- bare TiN(100), reaction Mo(CO)6 → Mo(CO)5* + CO* at a full inhibitor layer of methanethiol (bound by MeSH → CH3S* + ½ H2; 6.2 per nm²), 1.78 nm² cell, gas at 10 Pa: transition-state theory on rev-vdW-DF2//r2SCAN+rVV10 (remark: not checked against measurements; from a constrained structure, not a true saddle; the final products' energy is unknown; with estimated vibrations) log10(net TOF / s⁻¹) at 150 °C, without competing reactions -40.8, log10(net TOF / s⁻¹) at 250 °C, without competing reactions -33.4, log10(net TOF / s⁻¹) at 350 °C, without competing reactions -28.3
- a-HfO₂ (6.7 OH/nm²), reaction [C6H6N]* + HfCpCl3 → Cl* + [C6H6N]Hf(C5H5)Cl2 (HfCpCl3 = trichloro(cyclopentadienyl)hafnium) at a full inhibitor layer of aniline (bound by aniline + OH* → C6H6N* + H2O; 4.2 per nm²), 1.19 nm² cell, gas at 10 Pa: transition-state theory on rev-vdW-DF2//r2SCAN+rVV10 (remark: not checked against measurements; one patch of a glass that a learned potential made; with estimated vibrations) log10(net TOF / s⁻¹) at 150 °C, without competing reactions -14.4, log10(net TOF / s⁻¹) at 250 °C, without competing reactions -12.2, log10(net TOF / s⁻¹) at 350 °C, without competing reactions -10.6